1. IrYC (P4/mmm): r2SCAN+rVV10 signed spin polarisation of the current (majority +, minority −) 0.0 %, RMS Fermi velocity vF,rms 8.72 10⁵ m/s, ħω_p (minimum over directions) 3.90 eV, ρλ figure of merit 10.4 10⁻¹⁶ Ω m², ρλ along the best axis 4.7 10⁻¹⁶ Ω m², resistivity times electron mean free path along the axis where the product is largest 25.9 10⁻¹⁶ Ω m²
2. FeScGe (P-62m): r2SCAN signed spin polarisation of the current (majority +, minority −) 0.0 %, ħω_p (minimum over directions) 0.49 eV, maximum plasma frequency over all directions 0.76 eV, ρλ figure of merit 164.9 10⁻¹⁶ Ω m², ρλ along the best axis 109.0 10⁻¹⁶ Ω m², resistivity times electron mean free path along the axis where the product is largest 221.7 10⁻¹⁶ Ω m²
3. RuP3 (Pnma): r2SCAN signed spin polarisation of the current (majority +, minority −) 0.0 %, ħω_p (minimum over directions) 1.73 eV, maximum plasma frequency over all directions 2.62 eV, ρλ figure of merit 26.3 10⁻¹⁶ Ω m², ρλ along the best axis 17.7 10⁻¹⁶ Ω m², resistivity times electron mean free path along the axis where the product is largest 41.2 10⁻¹⁶ Ω m²
4. Rh2SrP2 (I4/mmm): r2SCAN signed spin polarisation of the current (majority +, minority −) 0.0 %, ħω_p (minimum over directions) 3.85 eV, maximum plasma frequency over all directions 4.52 eV, ρλ figure of merit 13.8 10⁻¹⁶ Ω m², ρλ along the best axis 12.4 10⁻¹⁶ Ω m², resistivity times electron mean free path along the axis where the product is largest 18.0 10⁻¹⁶ Ω m²
5. Heusler AlMnIr2 (Fm-3m): r2SCAN signed spin polarisation of the current (majority +, minority −) 0.0 %, ħω_p (minimum over directions) 4.56 eV, maximum plasma frequency over all directions 4.56 eV, ρλ figure of merit 12.5 10⁻¹⁶ Ω m², ρλ along the best axis 12.5 10⁻¹⁶ Ω m², resistivity times electron mean free path along the axis where the product is largest 12.5 10⁻¹⁶ Ω m²
6. Ti4InN3 (P6_3/mmc): r2SCAN signed spin polarisation of the current (majority +, minority −) 0.0 %, ħω_p (minimum over directions) 1.64 eV, maximum plasma frequency over all directions 1.90 eV, ρλ figure of merit 45.8 10⁻¹⁶ Ω m², ρλ along the best axis 37.3 10⁻¹⁶ Ω m², resistivity times electron mean free path along the axis where the product is largest 51.6 10⁻¹⁶ Ω m²
7. Al6Li5H2F2 (P-3m1): r2SCAN+rVV10 signed spin polarisation of the current (majority +, minority −) 0.0 %, RMS Fermi velocity vF,rms 9.77 10⁵ m/s, ρλ figure of merit 14.9 10⁻¹⁶ Ω m², ρλ along the best axis 10.0 10⁻¹⁶ Ω m², maximum plasma frequency over all directions 7.32 eV, plasma frequency anisotropy (ωp,max − ωp,min) 7.24 eV
8. SnGa2Ru (P4_2/mnm): r2SCAN signed spin polarisation of the current (majority +, minority −) 0.0 %, ħω_p (minimum over directions) 0.78 eV, maximum plasma frequency over all directions 1.27 eV, ρλ figure of merit 105.9 10⁻¹⁶ Ω m², ρλ along the best axis 66.9 10⁻¹⁶ Ω m², resistivity times electron mean free path along the axis where the product is largest 149.5 10⁻¹⁶ Ω m²
9. LuPt2Te6 (P-3m1): r2SCAN signed spin polarisation of the current (majority +, minority −) 0.0 %
10. Nb3CP2 (P63/mmc): r2SCAN+rVV10 signed spin polarisation of the current (majority +, minority −) 0.0 %, RMS Fermi velocity vF,rms 5.34 10⁵ m/s, ħω_p (minimum over directions) 3.64 eV, ρλ figure of merit 19.5 10⁻¹⁶ Ω m², ρλ along the best axis 18.5 10⁻¹⁶ Ω m², resistivity times electron mean free path along the axis where the product is largest 21.7 10⁻¹⁶ Ω m²
11. Sc3P (Pnma): r2SCAN signed spin polarisation of the current (majority +, minority −) 0.0 %, ħω_p (minimum over directions) 0.97 eV, maximum plasma frequency over all directions 1.33 eV, ρλ figure of merit 60.4 10⁻¹⁶ Ω m², ρλ along the best axis 43.6 10⁻¹⁶ Ω m², resistivity times electron mean free path along the axis where the product is largest 79.6 10⁻¹⁶ Ω m²
12. NiBa2Si (Pmmn): r2SCAN signed spin polarisation of the current (majority +, minority −) 0.0 %, ħω_p (minimum over directions) 1.66 eV, maximum plasma frequency over all directions 4.65 eV, ρλ figure of merit 19.6 10⁻¹⁶ Ω m², ρλ along the best axis 8.9 10⁻¹⁶ Ω m², resistivity times electron mean free path along the axis where the product is largest 56.0 10⁻¹⁶ Ω m²
13. Hf2CS MAX phase (P6_3/mmc): r2SCAN signed spin polarisation of the current (majority +, minority −) 0.0 %
14. Bi3Ti3KTe (Fmm2): r2SCAN signed spin polarisation of the current (majority +, minority −) 0.0 %, ħω_p (minimum over directions) 0.44 eV, maximum plasma frequency over all directions 2.47 eV, ρλ figure of merit 40.2 10⁻¹⁶ Ω m², ρλ along the best axis 27.2 10⁻¹⁶ Ω m², resistivity times electron mean free path along the axis where the product is largest 805.7 10⁻¹⁶ Ω m²
15. GaTi2O (P6_3/mmc): r2SCAN+rVV10 signed spin polarisation of the current (majority +, minority −) 0.0 %, RMS Fermi velocity vF,rms 2.36 10⁵ m/s, ħω_p (minimum over directions) 2.04 eV, ρλ figure of merit 16.8 10⁻¹⁶ Ω m², ρλ along the best axis 13.3 10⁻¹⁶ Ω m², resistivity times electron mean free path along the axis where the product is largest 35.3 10⁻¹⁶ Ω m²
16. ReZrSi (P-62m): PBE signed spin polarisation of the current (majority +, minority −) 0.0 %
17. Mo5TaK2S6 (Pm): r2SCAN+rVV10 signed spin polarisation of the current (majority +, minority −) 0.0 %, RMS Fermi velocity vF,rms 3.92 10⁵ m/s, ħω_p (minimum over directions) 0.24 eV, ρλ figure of merit 63.7 10⁻¹⁶ Ω m², ρλ along the best axis 21.8 10⁻¹⁶ Ω m², maximum Drude plasma frequency 3.33 eV
18. Pt2Y (Cmcm): r2SCAN signed spin polarisation of the current (majority +, minority −) 0.0 %
19. SrZnSi (P63/mmc): PBEsol signed spin polarisation of the current (majority +, minority −) 0.0 %
20. LaPt3B (P4mm): r2SCAN signed spin polarisation of the current (majority +, minority −) 0.0 %, ħω_p (minimum over directions) 3.60 eV, maximum plasma frequency over all directions 3.60 eV, ρλ figure of merit 32.8 10⁻¹⁶ Ω m², ρλ along the best axis 31.8 10⁻¹⁶ Ω m², resistivity times electron mean free path along the axis where the product is largest 33.2 10⁻¹⁶ Ω m²
21. In3Y5 (I4/mcm): r2SCAN signed spin polarisation of the current (majority +, minority −) 12 %, ħω_p (minimum over directions) 1.40 eV, maximum plasma frequency over all directions 2.98 eV, ρλ figure of merit 39.5 10⁻¹⁶ Ω m², ρλ along the best axis 22.1 10⁻¹⁶ Ω m², resistivity times electron mean free path along the axis where the product is largest 65.3 10⁻¹⁶ Ω m²
22. CaZnSi (P63/mmc): r2SCAN signed spin polarisation of the current (majority +, minority −) 0.0 %
23. IrLu2SiTe (R3m): r2SCAN signed spin polarisation of the current (majority +, minority −) 0.0 %, ħω_p (minimum over directions) 0.69 eV, maximum plasma frequency over all directions 4.14 eV, ρλ figure of merit 24.0 10⁻¹⁶ Ω m², ρλ along the best axis 16.3 10⁻¹⁶ Ω m², resistivity times electron mean free path along the axis where the product is largest 402.1 10⁻¹⁶ Ω m²
24. Ta2Te (P4/nmm): r2SCAN+rVV10 signed spin polarisation of the current (majority +, minority −) 0.0 %, RMS Fermi velocity vF,rms 2.27 10⁵ m/s, ħω_p (minimum over directions) 1.66 eV, ρλ figure of merit 24.1 10⁻¹⁶ Ω m², ρλ along the best axis 20.5 10⁻¹⁶ Ω m², resistivity times electron mean free path along the axis where the product is largest 37.3 10⁻¹⁶ Ω m²
25. Ta3Nb3Te8 (P-6): r2SCAN+rVV10 signed spin polarisation of the current (majority +, minority −) 0.0 %, RMS Fermi velocity vF,rms 2.58 10⁵ m/s, ħω_p (minimum over directions) 0.57 eV, ρλ figure of merit 43.6 10⁻¹⁶ Ω m², ρλ along the best axis 16.0 10⁻¹⁶ Ω m², resistivity times electron mean free path along the axis where the product is largest 317.0 10⁻¹⁶ Ω m²
26. Nb2Te (P4/mmm): r2SCAN+D4 signed spin polarisation of the current (majority +, minority −) 0.0 %, RMS Fermi velocity vF,rms 3.58 10⁵ m/s, ħω_p (minimum over directions) 0.78 eV, maximum plasma frequency over all directions 4.29 eV, ρλ figure of merit 16.7 10⁻¹⁶ Ω m², ρλ along the best axis 11.4 10⁻¹⁶ Ω m²
27. NaAuGa (Imm2): r2SCAN signed spin polarisation of the current (majority +, minority −) 0.0 %, ħω_p (minimum over directions) 3.56 eV, maximum plasma frequency over all directions 6.06 eV, ρλ figure of merit 16.9 10⁻¹⁶ Ω m², ρλ along the best axis 11.0 10⁻¹⁶ Ω m², resistivity times electron mean free path along the axis where the product is largest 25.0 10⁻¹⁶ Ω m²
28. Rh2Sn3 (P-3m1): r2SCAN signed spin polarisation of the current (majority +, minority −) 0.0 %, ħω_p (minimum over directions) 3.35 eV, maximum plasma frequency over all directions 4.44 eV, ρλ figure of merit 17.8 10⁻¹⁶ Ω m², ρλ along the best axis 15.7 10⁻¹⁶ Ω m², resistivity times electron mean free path along the axis where the product is largest 24.2 10⁻¹⁶ Ω m²
29. LiNbPd6 (P4/mmm): r2SCAN signed spin polarisation of the current (majority +, minority −) 0.0 %, ħω_p (minimum over directions) 3.19 eV, maximum plasma frequency over all directions 4.22 eV, ρλ figure of merit 12.8 10⁻¹⁶ Ω m², ρλ along the best axis 12.1 10⁻¹⁶ Ω m², resistivity times electron mean free path along the axis where the product is largest 14.8 10⁻¹⁶ Ω m²
30. Pt2MnAl (Fm-3m): r2SCAN signed spin polarisation of the current (majority +, minority −) 0.0 %, ħω_p (minimum over directions) 5.23 eV, maximum plasma frequency over all directions 5.23 eV, ρλ figure of merit 13.0 10⁻¹⁶ Ω m², ρλ along the best axis 13.0 10⁻¹⁶ Ω m², resistivity times electron mean free path along the axis where the product is largest 13.0 10⁻¹⁶ Ω m²
31. Na3N (sodium nitride) (R-3m): r2SCAN+rVV10 signed spin polarisation of the current (majority +, minority −) 0.0 %, RMS Fermi velocity vF,rms 8.71 10⁵ m/s, ħω_p (minimum over directions) 0.15 eV, ρλ figure of merit 21.3 10⁻¹⁶ Ω m², ρλ along the best axis 14.2 10⁻¹⁶ Ω m², maximum plasma frequency over all directions 5.60 eV
32. InAuBa6N2 (P-6m2): r2SCAN signed spin polarisation of the current (majority +, minority −) 0.0 %, ħω_p (minimum over directions) 1.15 eV, maximum plasma frequency over all directions 2.49 eV, ρλ figure of merit 35.2 10⁻¹⁶ Ω m², ρλ along the best axis 26.8 10⁻¹⁶ Ω m², resistivity times electron mean free path along the axis where the product is largest 94.5 10⁻¹⁶ Ω m²